Computed values

At the DFT-HSE06 level, the (11$\bar{2}$0) face of Zr$_6$Ti$_{12}$O (space group No. 166) (9.0 Å film) (remark: doubtful: it includes the strain energy of another functional's geometry) shows a γ$_{surf}$ of 1.89 J/m^2.
According to DFT-HSE06, a H atom occupying an O lattice site (site 3 of 3) in KLaTi$_2$O$_6$ (space group No. 38) (1 in 24) (remark: doubtful: the run may have ended in a false, metastable or unconverged electronic or spin state) has a calculated largest energy gap near the Fermi level of 3.166 eV and a calculated occupied-unoccupied gap of 0.000 eV.
According to DFT (LDA), the (100) surface of Sr2Pd2Ga (space group Immm) (6.5 Å film) has a near-Fermi-level density of states (DOS, window half-width ≈ 0.2 eV) of 0.603 states/eV per atom.
At the r2SCAN-L level, Sb substituting for Pb (6-fold site) in Pb2O3 (space group R-3) (1 in 16) shows a calculated largest energy gap near the Fermi level of 1.104 eV and a calculated occupied-unoccupied gap of 0.000 eV.